DFT results

We ran r²SCAN+rVV10 on Cs2CuNbTe4 (Fddd) and found that its calculated Eg is 0.95 eV. When Zn2(SO3)(SO4) (P-1) is calculated with HSE06, the calculated Eg is 5.27 eV.